| compound | space group | theory | volume [Å³ per atom] |
|---|---|---|---|
| CuBi₁₆Sr₇O₄₈ | C2/m, No. 12 | HSE | 15.6 |